Computed values

- Rb2Na2Cu2SbP (Pm): DFT-PBEsol bulk modulus B 26 GPa
- InAl5P2Sb4 (Cm): DFT-PBEsol bulk modulus B 59 GPa
- monoclinic ScAsS3 (P21/m): PET-MAD-S 1.6+D3(BJ) (machine-learned potential) bulk modulus B 34 GPa
- tetragonal Ni4Cu (I4/mmm): DFT-r2SCAN bulk modulus B 205 GPa
- orthorhombic Co6Pd2FeNi (Amm2): EAM (force field) bulk modulus B 172 GPa
- monoclinic Pd5Se2 (C2/c): MACE-MPA-0 (machine-learned potential) bulk modulus B 105 GPa
- CsCaHCl2 (P4/mmm): DFT-r2SCAN bulk modulus B 27 GPa
- monoclinic Hf4PdPtNi2Si4 (Pm): DFT-r2SCAN bulk modulus B 164 GPa
- tetragonal RhNiSi2 (P4mm): DFT-HSE06 (remark: doubtful: the cell is unstable against strain in DFT) bulk modulus B 208 GPa
- tetragonal RhPt2Zn4 (I4/mmm): DFT-PBEsol bulk modulus B 164 GPa
- orthorhombic TiNb2Si6 (C222): PET-OMat-S (machine-learned potential) bulk modulus B 161 GPa
- monoclinic Mg5Se3STe (Cm): PET-OMAD-S (machine-learned potential) bulk modulus B 60 GPa
- monoclinic Ti6Al2PN (C2/m): SevenNet-0 (machine-learned potential) bulk modulus B 117 GPa
- RbScTe2 (P63/mmc): MACE-MPA-0+D3(BJ) (machine-learned potential) bulk modulus B 33 GPa
- monoclinic Ba2Mg4SbAsBi2 (Cm): PET-OMat-S (machine-learned potential) bulk modulus B 36 GPa
- Zr2N2AtI (C2/c): PET-MAD-S 1.6+D3(BJ) (machine-learned potential) bulk modulus B 38 GPa
- monoclinic Rb2H2Te (C2/c): DFT-PBEsol bulk modulus B 13 GPa
- Ba2ZnSn (Fm-3m): MACE-MPA-0+D3(BJ) (machine-learned potential) bulk modulus B 29 GPa
- tetragonal Y2PdGa (P4/mmm): PET-OMat-S (machine-learned potential) bulk modulus B 74 GPa
- Ti2TaSi6 (C222): DFT-r2SCAN bulk modulus B 167 GPa
- monoclinic Ca3Ag2Ge4 (C2/m): DFT-PBEsol bulk modulus B 60 GPa
- hexagonal Co12Cu3Pd (P-6m2): PET-OMat-S (machine-learned potential) bulk modulus B 174 GPa
- monoclinic Ir2NiGe4 (C2/m): MACE-MPA-0 (machine-learned potential) bulk modulus B 101 GPa
- monoclinic PbSnSTe (P21/m): DFT-PBEsol bulk modulus B 49 GPa
- tetragonal NbPd12Al3 (P4/mmm): SevenNet-0 (machine-learned potential) bulk modulus B 159 GPa
- orthorhombic RhPt5 (Cmmm): DFT-PBEsol bulk modulus B 289 GPa
- tetragonal Nb4ZnSi (P4/mcc): DFT-PBEsol bulk modulus B 189 GPa
- monoclinic FePt2Au3 (Cm): EAM (force field) bulk modulus B 204 GPa
- monoclinic TiPtS3Te (Cm): r²SCAN+D3(BJ) bulk modulus B 40 GPa
- orthorhombic InAl4P4As (Imm2): MACE-MPA-0 (machine-learned potential) bulk modulus B 87 GPa
- orthorhombic RuCo5Al6 (Cmmm): DFT-PBEsol bulk modulus B 198 GPa
- V2MoFe (Fm-3m): PET-OMat-S (machine-learned potential) bulk modulus B 205 GPa